First-principles data

Within PBEsol, MgPb₃Sn₂Te₆ in P3m1 (remark: without LO-TO splitting) is found to have a maximum zone-center phonon frequency (no LO-TO splitting) of 200 cm⁻¹. Sn2Ge2C3 in R3m was studied in PET-OMAD-S (machine-learned potential) (remark: without LO-TO splitting), where its maximum zone-center phonon frequency (no LO-TO splitting) equals 1073 cm⁻¹. MnAl₂HfO₆ in R3 was studied in MACE-MPA-0 (machine-learned potential) (remark: not the ground state; without LO-TO splitting), where its maximum zone-center phonon frequency (no LO-TO splitting) equals 674 cm⁻¹. Within LDA, Li2CdSn in F-43m (remark: without LO-TO splitting) is found to have a maximum zone-center phonon frequency (no LO-TO splitting) of 296 cm⁻¹. Within PET-OMat-S (machine-learned potential), Sc₅HfAu₄ in P4/mmm (remark: without LO-TO splitting) is found to have a maximum zone-center phonon frequency (no LO-TO splitting) of 223 cm⁻¹. BaAg₂TiSSe₃ in Cm was studied in MACE-MPA-0 (machine-learned potential) (remark: without LO-TO splitting), where its maximum zone-center phonon frequency (no LO-TO splitting) equals 365 cm⁻¹. Within PBEsol, Al8Pb in I4/mmm (remark: without LO-TO splitting) is found to have a maximum zone-center phonon frequency (no LO-TO splitting) of 280 cm⁻¹. Within HISS, FeCo₂Zn in Fm3̄m (remark: without LO-TO splitting) is found to have a maximum zone-center phonon frequency (no LO-TO splitting) of 258 cm⁻¹. C4H6N4O4 in R-3 (at 2 GPa) was studied in r²SCAN+D3(BJ) (remark: without LO-TO splitting), where its maximum zone-center phonon frequency (no LO-TO splitting) equals 3532 cm⁻¹. Within MACE-MPA-0+D3(BJ) (machine-learned potential), HgGe₂O₅ in P1̄ (remark: without LO-TO splitting) is found to have a maximum zone-center phonon frequency (no LO-TO splitting) of 783 cm⁻¹. Cd₄In₂AsPN₈ in Pm was studied in PET-OMat-S (machine-learned potential) (remark: without LO-TO splitting), where its maximum zone-center phonon frequency (no LO-TO splitting) equals 843 cm⁻¹. Within PBEsol, LaP₂ (lanthanum diphosphide) in Fm3̄m (remark: without LO-TO splitting) is found to have a maximum zone-center phonon frequency (no LO-TO splitting) of 206 cm⁻¹. Within SevenNet-0 (machine-learned potential), CdNiC₂O₆ in R3̄ (remark: without LO-TO splitting) is found to have a maximum zone-center phonon frequency (no LO-TO splitting) of 1347 cm⁻¹. ScBiSe₃ in P2₁/m was studied in r²SCAN (remark: without LO-TO splitting), where its maximum zone-center phonon frequency (no LO-TO splitting) equals 273 cm⁻¹. body-centered tetragonal niobium dioxide in I4₁/a (at 1.5 GPa) was studied in PBEsol (remark: without LO-TO splitting), where its maximum zone-center phonon frequency (no LO-TO splitting) equals 757 cm⁻¹. Ba4PbO5 in I4 was studied in SevenNet-0 (machine-learned potential) (remark: without LO-TO splitting), where its maximum zone-center phonon frequency (no LO-TO splitting) equals 369 cm⁻¹. Within MACE-MPA-0 (machine-learned potential), Si2ZrGeO8 in I-42m (remark: without LO-TO splitting) is found to have a maximum zone-center phonon frequency (no LO-TO splitting) of 844 cm⁻¹. CsKWBr₆ in F4̄3m was studied in PET-OMat-S (machine-learned potential) (remark: without LO-TO splitting), where its maximum zone-center phonon frequency (no LO-TO splitting) equals 200 cm⁻¹. Within PBEsol, ThFe₂Si₂ in I4/mmm (-3.6% uniaxial deformation along [100], cell otherwise fixed) (remark: without LO-TO splitting) is found to have a maximum zone-center phonon frequency (no LO-TO splitting) of 453 cm⁻¹. Within r²SCAN, InAlB₂N₄ in P3m1 (remark: without LO-TO splitting) is found to have a maximum zone-center phonon frequency (no LO-TO splitting) of 1160 cm⁻¹. BaRh₂S₆ in P3̄1m was studied in PET-OMAD-S (machine-learned potential) (remark: without LO-TO splitting), where its maximum zone-center phonon frequency (no LO-TO splitting) equals 337 cm⁻¹. Within PET-OMat-S (machine-learned potential), ScTi₄Al₅ in P4/mmm (remark: without LO-TO splitting) is found to have a maximum zone-center phonon frequency (no LO-TO splitting) of 299 cm⁻¹. CaIn2O4 in Fd-3m was studied in PBEsol (remark: without LO-TO splitting), where its maximum zone-center phonon frequency (no LO-TO splitting) equals 581 cm⁻¹. Ba2PbTe3 in P-3m1 was studied in PET-OMat-S (machine-learned potential) (remark: without LO-TO splitting), where its maximum zone-center phonon frequency (no LO-TO splitting) equals 117 cm⁻¹.